lead tellurite [P4_1], antimony substitutional on tellurium, in the growth that favours it most by r2SCAN with HSE06 band edges => energy of defect formation with the Fermi level at the gap centre 1.05 eV